At the DD-r²SCANH with spin-orbit coupling level, Mg2NbN3 in Ccc2 shows an energy by which the lowest direct gap exceeds the band gap with the DD-r2SCANH functional of 0.32 eV.
According to r²SCAN+rVV10, Hf6AlP2 in Pnma has a mass density of 11.49 g/cm^3, an energy relative to competing phases of 100 meV atom⁻¹, a cohesive energy per atom of 6.44 eV/atom and a DOS at the Fermi level of 0.68 per eV per atom.
At the r²SCAN level, BaHfSnTe5 in Pc shows a net magnetic moment μ of 0.00 μB/atom.
At the HSE06 level, SiI4 in Pa-3 shows a calculated E_g of 3.87 eV.
At the r²SCAN+U level, LiV2F6 in P321 shows a shear modulus of elasticity of 34 GPa and an elastic modulus (E) of 90 GPa.
According to r²SCAN, the Sr2Th4H13 (013) surface in Pmm2 has a specific surface energy of 0.82 J m⁻².
At the r²SCAN+rVV10 level, BiSc3Te6 in C2/m shows a mass density of 5.72 g/cm^3, an energy relative to competing phases of 54 meV atom⁻¹ and a cohesive energy per atom of 4.12 eV/atom.
At the r²SCAN+rVV10 level, CoTiW2S6 in P312 shows a ΔH_f of -0.96 eV/atom.
According to HSE06, PtCu2Al2 in I-42d has a calculated E_g of 0.00 eV.
According to r²SCAN+rVV10, MoGeBi in Ama2 has a ΔH_f of -0.04 eV/atom.
According to r²SCAN, VMnIn2 in P4/mmm has an average volume per atom of 18.5 A^3/atom.
At the r²SCAN level, Fe21Pd7N6 in R-3 shows a net magnetic moment μ of 1.82 μB/atom.